DFT results

r²SCAN+rVV10 gives a La2O2S(0001) [P-3m1]/PbS(111) [Fm-3m] junction a W_sep of 0.49 J m⁻², a shortest film–substrate distance of 3.02 Å and an interface dipole potential step ΔV of -0.04 eV.
r²SCAN+rVV10 predicts that a PtCoO2(0001) [R-3m]/MoN(11-20) [P6_3mc] junction has a W_sep of 5.42 J m⁻², a shortest film–substrate distance of 2.04 Å and a work function of PtCoO2 minus that of MoN of 1.05 eV.
r²SCAN+rVV10 predicts that a CeO2(111) [Fm-3m]/NaHoS2(0001) [R-3m] junction has a W_sep of 0.60 J m⁻², a shortest film–substrate distance of 2.63 Å and an interface dipole potential step ΔV of 1.66 eV.
r²SCAN+rVV10 gives an InNbO4(110) [P2/c]/GeTe(11-20) [R3m] junction a W_sep of 0.78 J m⁻², a shortest film–substrate distance of 1.85 Å and an interface dipole potential step ΔV of -0.07 eV.
r²SCAN+rVV10 gives a Pt2B(10-10) [P6_3/mmc]/ScAl3N4(010) [Cm] [wurtzite (11-20)] junction (remark: this method failed a lab check: work of separation) a W_sep of 3.18 J m⁻².
r²SCAN+rVV10 predicts that a PaN(100) [Fm-3m]/HfO2(001) [P4_2/nmc] junction (remark: this method failed a lab check: work of separation) has a W_sep of 2.03 J m⁻².
r²SCAN+rVV10 predicts that a Pd(100) [Fm-3m]/V2Se9(110) [C2/c] junction (remark: this method failed a lab check: work of separation) has a W_sep of 2.18 J m⁻².
r²SCAN+rVV10 gives the In(101)/Fe2P-structured Pd2Si(11−21) interface (remark: this method failed its lab check) a W_sep of 1.94 J m⁻², an interfacial work of adhesion (bounded above by 2γ of the metal) of 1.03 J m⁻² and a contact angle θ of 0 deg.
r²SCAN+rVV10 gives a Mg(0001) [P6_3/mmc]/SrTiO3(100) [Pm-3m] junction (remark: this method failed a lab check: work of separation) a W_sep of 1.18 J m⁻².
r²SCAN+rVV10 gives C2/c Cu6Sn5(100) on P63/mmc Ru(0001) a W_sep of 3.18 J m⁻², a shortest film–substrate distance of 2.50 Å and a work function of Cu6Sn5 minus that of Ru of -0.57 eV.
r²SCAN+rVV10 gives a SiSe2(010) [Ibam]/PbZrO3(001) [Pbam] junction a W_sep of 0.40 J m⁻², a shortest film–substrate distance of 3.08 Å and an interface dipole potential step ΔV of -0.64 eV.
r²SCAN+rVV10 predicts that a TiRu(111) [Pm-3m]/Mg4Nb2O9(0001) [P-3c1] junction (remark: this method failed a lab check: work of separation) has a W_sep of 1.66 J m⁻².
r²SCAN+rVV10 predicts that a HfS2(0001) [P-3m1]/BaSiO3(001) [P2_12_12_1] junction has a W_sep of 0.29 J m⁻², a shortest film–substrate distance of 2.97 Å and an interface dipole potential step ΔV of 0.32 eV.
r²SCAN+rVV10 predicts that 2L-ZrNCl has a work of separation W_sep of 0.242 J m⁻², an interlayer shear stiffness of 11.4 GPa/nm and an interlayer gap between outermost atomic planes of 3.011 Å.
r²SCAN+rVV10 predicts that a Si2CN4(100) [Aea2]/CaMg2Bi2(0001) [P-3m1] junction has a W_sep of 1.12 J m⁻², a shortest film–substrate distance of 1.98 Å and an interface dipole potential step ΔV of 1.27 eV.
r²SCAN+rVV10 gives Na(110) on TaN-ended TaN(0001) (ε-TaN structure) a W_sep of 2.02 J m⁻², an interfacial work of adhesion (bounded above by 2γ of the metal) of 0.53 J m⁻², a contact angle θ of 0 deg and an interlayer distance at the interface of 1.76 Å.